Calculated properties

lanthanum aluminum germanide [I41md, tetragonal], dilute Y impurity / r²SCAN (remark: it replaces La; with a chemical potential of -2.07 eV for the replaced atom) / solution energy relative to the elemental solute -1.65 eV
BaNbSbO6 [P-31c, trigonal], F_{O} center, in the growth limit that most favours this defect / r2SCAN with HSE06 band edges / formation energy in the +1 charge state with the Fermi level at the valence band maximum -2.40 eV / formation energy in the -1 charge state with the Fermi level at the valence band maximum 4.74 eV
Ta0.5V0.5Si2 [P6222, hexagonal], chemically disordered alloy / r²SCAN / ΔHf -0.44 eV per atom
MnFe4SiB2 (101) [I4/mcm, tetragonal], terminated by half a plane of Si, with Fe beneath / r²SCAN / Fe magnetic moment (topmost sites, within atomic spheres) 2.71 μ_B / Mn magnetic moment (topmost sites, within atomic spheres) 3.23 μ_B
ordered CuAlTe0.5Se1.5 (20-1) [C2, monoclinic], Se-terminated, with Al beneath, from the bulk band edges / HSE / conduction band minimum below the vacuum level 3.80 eV
VSiF6 [R-3], Si and V on each other's sites, charge: 0 / r2SCAN+U / close anti-site pair energy 5.21 eV
cadmium zinc sulfide (Cd2ZnS3) [Imm2, orthorhombic], (100)-oriented surface, Cd2ZnS3-terminated, with Cd2ZnS3 beneath / r²SCAN / specific surface energy 0.46 J m⁻²
Ba4CaCu2O6(CO3) [Amm2], neutral Cu vacancy, site 2b at 0.5 0 0.27, Cu-rich / r²SCAN (remark: Its Cu is formally divalent, but has no moment here. Opposed spins weren't tried, and may lie lower and have a far wider gap, so this state and its values may be false) / formation energy E_f 1.99 eV